Computed values

β-cristobalite silicon(IV) oxide in I$\bar{4}$2d, neutral Si vacancy (VSi), supercell size: 24 atoms, chemical potential limit: O-rich | r²SCAN | formation energy 7.30 eV